Calculations on the MgO(100) [Fm-3m]/BaZnO2(10-12) [P3121] interface, lattice match 2 with r2SCAN+rVV10 with HSE06 band edges yield a barrier height for holes going from MgO to BaZnO2 of -0.371 eV and a barrier height for electrons going from BaZnO2 to MgO of 2.34 eV.

Calculations on the (001) surface plane of Ca3MgHf3ZrO12 (space group P41) with r2SCAN meta-GGA (remark: may be polar) yield a surface energy per unit area of 1.6 J/m2.

Calculations on NiZnAl2 (space group Pnma) with r2SCAN meta-GGA yield a mass per unit volume of 5.21 g/cm³, an energy above the convex hull of competing phases of 79 meV atom⁻¹, a cohesive energy (E_coh) of 3.65 eV/atom and a density of states at the Fermi level of 0.22 per eV per atom.

With r2SCAN+rVV10, we obtain for TaC(100) [Fm-3m]/W(100) [Im-3m], lattice match 3 an interface separation energy of 3.96 J/m2, a minimum interfacial distance of 2.20 Å and a V_CPD of -0.746 eV.

With r2SCAN+rVV10 with HSE06 band edges, we obtain for Fm-3m NaBr(110) on P-4m2 InGaAs2(112) [zincblende (110)], fit 3 a barrier height for holes going from NaBr to InGaAs2 of -2.82 eV and a barrier height for electrons going from InGaAs2 to NaBr of 1.95 eV.

Calculations on Os on CdSe(10-10) with r2SCAN with HSE06 band edges (remark: this method failed a lab check: a barrier's change between two contacts on one III–V crystal; this method failed a lab check: a barrier's change between two nitrides or other such compounds on Si or Ge) yield a Φ_Bn of -0.451 eV and a Φ_Bp of 1.87 eV.

Calculations on Mg2Ir2Be (space group P4/mbm) with r2SCAN meta-GGA yield a first-step mass gain due to Mg uptake of 8.2 %.

Calculations on the AlGaN2(010) [Pmc21] [wurtzite (10-10)]/TeO3(01-12) [R-3c] interface, lattice match 2 with r2SCAN+rVV10 with HSE06 band edges yield a barrier height for holes going from AlGaN2 to TeO3 of 0.980 eV and a barrier height for electrons going from TeO3 to AlGaN2 of 2.22 eV.

Calculations on CuBeAlSi2S7 (space group P31) with r2SCAN meta-GGA yield a high-frequency dielectric constant ε_∞ (r2SCAN) of 4.86.

With r2SCAN+rVV10 with HSE06 band edges, we obtain for the Ge(100) [Fd-3m]/C(100) [Fd-3m] interface a barrier height for electrons going from C to Ge of -3.36 eV.

Calculations on ScTc2SiC (space group Cmcm) with r2SCAN meta-GGA yield a magnetic moment of 0.0 μ_B/atom.

Calculations on Fm-3m NaCl(100) on I4/mmm Sm2O2Te(101), fit 3 with r2SCAN+rVV10 with HSE06 band edges (remark: 4f levels left out) yield a barrier height for holes going from NaCl to Sm2O2Te of -3.56 eV and a barrier height for electrons going from Sm2O2Te to NaCl of 1.10 eV.

With HSE06 + spin-orbit coupling, we obtain for a SiGe (96.875% Ge)/ZnSe heterostructure, (110) orientation, at the in-plane lattice constant of In0.125Ga0.875As (remark: this method failed a lab check: barrier for electrons) a barrier height for electrons going from Si0.03125Ge0.96875 to ZnSe of 0.112 eV.

With r2SCAN+rVV10, we obtain for Pbcn AlTaO4(010) on F-43m GaN(110) an interface separation energy of 1.63 J/m2, a minimum interfacial distance of 1.93 Å and a potential step due to the interface dipole of -0.612 eV.

Calculations on TiV4WB2 (space group Amm2) with r2SCAN meta-GGA (remark: the magnetic order is undecided) yield a magnetic moment of 0.0 μ_B/atom.

With r2SCAN+rVV10 with HSE06 band edges, we obtain for Tl(0001) on Ca-ended CaZrO3(010) (orthorhombic perovskite structure) a Φ_Bn of 2.20 eV.

Calculations on the NaCl(100) [Fm-3m]/LaBr3(10-10) [P63/m] interface with r2SCAN+rVV10 with HSE06 band edges yield a barrier height for holes going from NaCl to LaBr3 of -0.0372 eV and a barrier height for electrons going from LaBr3 to NaCl of 2.24 eV.

With r2SCAN+rVV10, we obtain for Au(110) [Fm-3m]/Ga2O3(100) [C2/m], lattice match 2 a minimum interfacial distance of 2.51 Å and a potential step due to the interface dipole of 0.389 eV.

With r2SCAN+rVV10 with HSE06 band edges, we obtain for the Ag3Sn(001) [Pmmn]/LiNbO3(11-20) [R3c] interface (remark: this method failed a lab check: a barrier's change between two metals on one substrate) a Φ_Bn of 0.358 eV and a Φ_Bp of 4.68 eV.

With r2SCAN meta-GGA, we obtain for Rh on amorphous HfO2 (remark: a learned potential made the glass) a vacuum work function of the electrode cleaved from the insulator of 4.76 eV and a work of separation W_sep without relaxation of 1.80 J/m2.

With r2SCAN+rVV10 with HSE06 band edges, we obtain for the CaS(100) [Fm-3m]/SrZrO3(100) [Pm-3m] interface a barrier height for holes going from CaS to SrZrO3 of 1.74 eV and a barrier height for electrons going from SrZrO3 to CaS of 0.291 eV.

Calculations on P21212 Pd7Se4(100) on Pmc21 AlInN2(010) [wurtzite (10-10)] with r2SCAN+rVV10 (remark: this method failed a lab check: work of separation) yield an interface separation energy of 2.18 J/m2.

With r2SCAN+rVV10, we obtain for Ti(0001) [P63/mmc]/CaTiO3(100) [Pnma] a minimum interfacial distance of 1.97 Å and a potential step due to the interface dipole of 0.807 eV.

With r2SCAN+rVV10, we obtain for Cr(110) bonded to TiC(001) a work of interfacial separation per unit area of 3.47 J/m2, a W_ad (capped at 2γ_metal) of 3.47 J/m2, an equilibrium contact angle of 83.8 ° and an interfacial separation of 1.61 Å.